| compound | case | functional | remark | result |
|---|---|---|---|---|
| free-standing ZrO2 slab (parent phase: polar orthorhombic Pca21, orientation: (001), cation layers: 8) | c-axis polarization, 27 Å² cell, 2 H2O added to each surface, 1 H⁺ relocated from the positively poled to the negatively poled surface | one-shot HSE06 on r²SCAN+rVV10 orbitals and geometries | not checked against measurements | specific surface energy (mean of both faces, relative to the crystal and free H2O at 0 K) -0.1 J m⁻²; energy with respect to the bulk monoclinic (P21/c) phase and isolated H2O at 0 K 42.2 meV per cation; energy of the parent bulk crystal relative to the bulk monoclinic (P21/c) phase 62.4 meV per cation |
| a free-standing (-111) film of 5 cation layers cut from monoclinic (P21/c) Hf0.5Zr0.5O2 | Hf and Zr in alternate planes, 1×2 cell, bare | PBEsol on r²SCAN+rVV10 geometries | not checked against measurements | specific surface energy (mean of both faces) 1.1 J m⁻²; ΔE vs. bulk monoclinic (P21/c) 309.1 meV per cation; abs(E_vac(top face) − E_vac(bottom face)) 0.00 eV |
| free-standing HfO2 slab (parent phase: polar orthorhombic Pca21, orientation: (110), cation layers: 8) | polar axis: c, adsorbed H2O: 2 per face, cell area: 36 Å² | LDA on r²SCAN+rVV10 geometries | the same calculation in r2SCAN+rVV10 missed its lab check | specific surface energy (mean of both faces, relative to the crystal and free H2O at 0 K) 0.0 J m⁻²; E_ads per H2O on the clean slab (negative if exothermic) -2.158 eV |